Calculated properties

U₂N₂Te (I4/mmm), (101)-oriented surface, 7.3 Å thick film by DFT (PBEsol) → mean density of states in a window of roughly ±0.2 eV centred on E_F 1.765 states/eV per atom, spin polarization near the Fermi level 99.47 %, maximum atom-resolved spin moment 1.541 Bohr magnetons
TaMo2 (P4/mmm) by WC → mean density of states in a window of roughly ±0.2 eV centred on E_F 0.472 states/eV per atom
Hf₂ZrTaSe₈ (Pm), two-dimensional crystal, 2-layer stack by r2SCAN+D3(BJ) → mean density of states in a window of roughly ±0.2 eV centred on E_F 0.299 states/eV per atom
InAu₃Sn₃ (R-3), (0001)-oriented surface, 11.9 Å thick film by hybrid DFT (HSE06) → mean density of states in a window of roughly ±0.2 eV centred on E_F 0.311 states/eV per atom
Mg₄RhNi (P4/mmm), (110)-oriented surface, 4.4 Å thick film by DFT (PBEsol) → mean density of states in a window of roughly ±0.2 eV centred on E_F 0.648 states/eV per atom
PdNiAuIn2 (P3m1), (11-20) surface, 6.5 Å film by HISS → mean density of states in a window of roughly ±0.2 eV centred on E_F 0.366 states/eV per atom
Au₃InSb₂ (I4/mmm), (110)-oriented surface, 11.2 Å thick film by MS-B86bl → mean density of states in a window of roughly ±0.2 eV centred on E_F 0.456 states/eV per atom
HfTiMoNi (P4mm) by DFT (PBEsol) → mean density of states in a window of roughly ±0.2 eV centred on E_F 0.860 states/eV per atom, average Fermi velocity 3.281 10⁵ m/s, polycrystalline shear modulus in the Voigt-Reuss-Hill approximation 55.71 GPa, Hill-averaged Young's modulus 150.6 GPa, elastic tensor component C11 252.3 GPa, elastic tensor component C12 149.1 GPa
LaPdCuGa (R3m), (11-20)-oriented surface, 6.5 Å thick film by DFT (PBEsol) → mean density of states in a window of roughly ±0.2 eV centred on E_F 0.731 states/eV per atom
RuPt₂ (I4/mmm), (001)-oriented surface, 11.7 Å thick film by r2SCAN+SOC → mean density of states in a window of roughly ±0.2 eV centred on E_F 1.217 states/eV per atom
Ti4C2AsP (P-6m2), (11-20) surface, 6.3 Å film by r2SCAN+SOC → mean density of states in a window of roughly ±0.2 eV centred on E_F 0.630 states/eV per atom
Cu₃In (P6₃/mmc), (0001)-oriented surface, 10.7 Å thick film by hybrid DFT (HSE06) → mean density of states in a window of roughly ±0.2 eV centred on E_F 0.287 states/eV per atom